DFT results

HfSn2GeO8 (space group #115), N on the O site (NO) (next to 1 Hf and 2 Sn), on 1 of 16 sublattice sites by vdW-DF2 -> theoretical largest gap near EF 0.574 eV, theoretical HOMO-LUMO energy gap ΔEHL 0.574 eV
MoMn2Si (space group #12) by HSEsol -> electronic DOS in a window of about ±0.4 eV centered on the Fermi energy 0.170 states/eV per atom, G_VRH 176.1 GPa, E_VRH 442.3 GPa, elastic tensor component C11 509.9 GPa, elastic tensor component C12 220.5 GPa, elastic tensor component C13 171.7 GPa
ErVO4 (space group I41/a), (001) surface, 11.0 Å film by HSE -> ionization potential (IP) 8.4 eV
SnGe3Si2N8 (space group #166), neutral Si monovacancy (VSi), 56 atoms/cell by GGA-PBEsol (remark: doubtful: the moment doesn't fit the electron count, so bands are partly filled on this k-mesh) -> net spin magnetic moment per cell 3.414 Bohr magnetons, highest spin moment of any atom 0.394 Bohr magnetons